## reaction [Ti(OH)$_{4}$(H$_{2}$O)$_{2}$] + H$_{4}$SiO$_{4}$ ⇌ [Ti(H$_{3}$SiO$_{4}$)(OH)$_{3}$(H$_{2}$O)$_{2}$] + H$_{2}$O in aqueous solution, ligand, in any protonation state: silicate
ωB97M-V/SMD//B3LYP-D4 with 12 explicit outer waters plus a DLPNO-CCSD(T) correction found without them results
remark: not checked against measurements, and ωB97M-V/SMD's mean absolute error on binding constants is 1.8 log units
log10 of the equilibrium constant at 25 °C: 3.3